Simulation summary

Q: What does HISS give for a Si dangling-bond defect with one Si-O and two Si-Si back bonds near the interface between the HfO2/SiO2 gate dielectric and Si(001) (model 2) (0.5 Å into the Si from interface 1, the upper (001) face of Si against SiO2, total charge -1, reaction: Si-H + H in a bond of the channel → bare Si + H2) (remark: one path at one site in one model; the bonds that change differ from those named; an end point may not be fully relaxed; the products have a lower arrangement; the same calculation in HSE06 missed its lab check)?
A: The reverse barrier is 1.16 eV.

Task: estimate the RPBE//r2SCAN+rVV10 result for the ligand transfer F* + SiHCl(CH3)2 → H* + SiFCl(CH3)2, which hands H to a top Hf atom (originally bonded to 5 F and 1 O) on amorphous HfO2 with 6.7 F per nm² (1.19 nm² cell) (remark: r2SCAN+rVV10 missed its lab check on barriers; a higher saddle may lie on the way; one patch of a glass that a learned potential made; the barrier may be largely the molecule's release from another site; the surface is metastable, as it has a lower form).
Answer: reverse barrier (from the adsorbed products) -0.04 eV

Q: What does r2SCAN give for a Ge DB backed by three Ge atoms near the Ge(001)/HfO2 interface (0.6 Å into the Ge from interface 1, the upper (001) face of Ge against HfO2, total charge +1, reaction: Ge-H + H on an anion → bare Ge + H2) (remark: one path at one site in one model; an end point may not be fully relaxed; more than one step, with one saddle converged; the path dips below its end; not checked against measurements)?
A: The reverse barrier is 0.05 eV.

Q: What does rev-vdW-DF2//r2SCAN+rVV10 give for the etch step HCl(g) → Cl (on 1 Zr) + H (on 1 O), with the surface's Zr-F, Zr-F and Zr-F formed, and F-Zr, Zr-F and Zr-F parted (HCl splitting its H-Cl bond, starting over Zr and O) on monoclinic ZrO2(-111) fluorinated to 18.0 F nm⁻² (1.33 nm² supercell) (remark: not checked against measurements; a higher saddle may lie on the way; the saddle covers only a later part of the step; the saddle covers only part of the step; the surface is metastable, as it has a lower form)?
A: The reverse barrier is 0.02 eV.

Task: estimate the rev-vdW-DF2//r2SCAN+rVV10 result for the reaction O-In(NMe2)2* + H2O → O-In(NMe2)(OH)* + HNMe2 (co-reactant's ligand exchange; following O-H* + In(NMe2)3 → O-In(NMe2)2* + HNMe2; the grafted In is bonded to one O and two OH of the surface) on hydroxyl-terminated β-Ga2O3(010), 5.8 terminal OH and 5.8 bridging OH per nm² (surface cell area 1.37 nm²) (remark: r2SCAN+rVV10 missed its lab check on barriers; a barrierless path may exist; a higher saddle may lie on the way; the saddle covers only a later part of the step; the saddle covers only part of the step).
Answer: reverse barrier (from the adsorbed products) 0.01 eV

Q: What does rev-vdW-DF2//r2SCAN+rVV10 give for the etch step *Al + *NH + HF(g) + NH3(g) → *Al-F + *NH-H + NH3(g) (HF splitting its H-F bond over Al and NH, with NH3 as the proton's relay) on (10-10) surface of AlN with one NH2 bonded to each outermost aluminum atom and one H to each outermost nitrogen atom (0.93 nm² supercell) (remark: not checked against measurements; a barrierless path may exist; a higher saddle may lie on the way; other bonds change too; the saddle covers only a later part of the step; the saddle covers only part of the step)?
A: The reverse barrier (from an intermediate) is 0.54 eV.

Task: estimate the HSE06-D3(BJ)//r2SCAN+rVV10 result for the reaction O-WF5* + H2O → O-WF4(OH)* + HF (co-reactant's ligand exchange; following O-H* + WF6 → O-WF5* + HF; the grafted W is bonded to one O of the surface) on hydroxylated α-Al2O3(0001), with 15.3 bridging OH per nm² (1.37 nm² cell) (remark: r2SCAN+rVV10 missed its lab check on barriers; other bonds change too).
Answer: reverse barrier (from the adsorbed products) 1.19 eV

Q: What does HSE06-D3(BJ)//r2SCAN+rVV10 give for the ligand transfer F* + SiHCl(CH3)2 → H* + SiFCl(CH3)2, which hands H to a top La atom (originally bonded to 9 F) on LaF3(0001) (1.33 nm² cell) (remark: r2SCAN+rVV10 missed its lab check on barriers; a higher saddle may lie on the way; a lower path may exist; the barrier may be largely the molecule's release from another site; the saddle covers only a later part of the step; the saddle covers only part of the step)?
A: The reverse barrier (from the adsorbed products) is 0.16 eV.

Task: estimate the rev-vdW-DF2//r2SCAN+rVV10 result for the reaction ZrCp(NMe2)3 → Zr(C5H5)(NMe2)2* + NMe2* (dissociative adsorption) on bare (10-10)-oriented wurtzite ZnO substrate (surface cell area 1.34 nm²) (remark: r2SCAN+rVV10 missed its lab check on barriers; a higher saddle may lie on the way; a lower path may exist; crowded by its periodic images; the saddle covers only a later part of the step; the saddle covers only part of the step).
Answer: reverse barrier 0.92 eV

Q: What does RPBE//r2SCAN+rVV10 give for the reaction B-O-H* + AlMe3 → B-O-AlMe2* + CH4 (next cycle's ligand exchange; following O-H* + BCl3 → O-BCl2* + HCl and then O-BCl2* + H2O → O-BCl(OH)* + HCl and then O-BCl(OH)* + H2O → O-B(OH)2* + HCl; the grafted B is bonded to one O of the surface) on (101) surface of α-cristobalite SiO2 with 4.9 Q³ silanols per nm² (1.63 nm² surface cell) (remark: r2SCAN+rVV10 missed its lab check on barriers; other bonds change too)?
A: The reverse barrier (from the adsorbed products) is 1.83 eV.

Q: What does HSE06-D3(BJ)//r2SCAN+rVV10 give for the etch step (*N)2(*NH)Si(NH2) + HF(g) + HF(g) → (*N)2SiF(NH2)···*NH2 + HF(g) (HF adding across the Si-N back bond (to *NH), with a second HF as the proton's relay) on amorphous Si3N4 surface terminated with 4.3 NH2 and 4.3 NH per nm² (at the Si initially bonded to N at 1.71, 1.71, 1.81 and 1.85 Å, 1.16 nm² cell) (remark: r2SCAN+rVV10 missed its lab check on barriers; a higher saddle may lie on the way; its edge-sharing tetrahedra may be unusually reactive; one patch of a glass that a learned potential made; one site of one small amorphous model; other bonds change too; the saddle covers only a later part of the step; the saddle covers only part of the step; the surface is metastable, as it has a lower form)?
A: The reverse barrier (from the adsorbed products) is 2.49 eV.

Q: What does HSE06 give for an unsaturated Si bond with three Si back-bonds near the SiO2/Si0.75Ge0.25(001) interface, Si0.75Ge0.25 being strained to Si (0.8 Å into the Si0.75Ge0.25 from interface 2, total charge +1, reaction: Si-F → bare Si + F in a nearby bond) (remark: one path at one site in one model; the products have a lower arrangement; not checked against measurements)?
A: The reverse barrier is 0.91 eV.

Q: What does RPBE give for a Si DB backed by three Si atoms near the Si(001)/HfO2 interface (0.6 Å into the Si from interface 1, the upper (001) face of Si against HfO2, total charge 0, reaction: Si• + NH3 → Si-NH2 + H) (remark: one path at one site in one model; the bonds that change differ from those named; the released atom ends up bonded, not free; the products have a lower arrangement; not checked against measurements)?
A: The reverse barrier is 0.78 eV.

Q: What does r2SCAN+rVV10 give for the etch step SF6(g) → 4 F (each on 1 Si) + SF2 (on 1 C) (SF6 breaking its S-F bond) on bare 4H-SiC(11-20) (surface unit cell of 1.07 nm²) (remark: not checked against measurements; a spin crossing wasn't calculated; its electronic state is in doubt)?
A: The reverse barrier is 10.12 eV.

Task: estimate the HSE06-D3(BJ)//r2SCAN+rVV10 with a ωB97M-V cluster correction result for the reaction PH3(g) + Cl* → PH2* + HCl(g) (exchange with a surface group; the two bonds swap partners) at a surface Ge atom on Ge(111) surface covered with adsorbed chlorine (surface cell area 1.25 nm²) (remark: not checked against measurements; a higher saddle may lie on the way; the saddle covers only a later part of the step; the saddle covers only part of the step).
Answer: reverse barrier (from the adsorbed products) 1.51 eV

Task: estimate the HSE06-D3(BJ)//r2SCAN+rVV10 with a ωB97M-V cluster correction result for the reaction SnH3* + H* → SnH2* + H2(g) (elimination from an adsorbed fragment; the group's H leaves with the other site's H) at two bonded surface atoms (Si-SnH3 and Si-H) on otherwise H-passivated Si(110) surface (1.25 nm² surface cell) (remark: not checked against measurements; the path's product lies well above the lowest).
Answer: reverse barrier (from the adsorbed products) 0.24 eV